DFT results

According to DFT-PBEsol, randomly placed I atoms on Ir sites in iridium (Ir) in Fm-3m, No. 225 (2.9 defects per 100 lattice sites) has a shortest I–I distance of 3.07 angstrom, a closest I···Ir contact of 2.60 angstrom and a shortest Ir–Ir distance of 2.62 angstrom.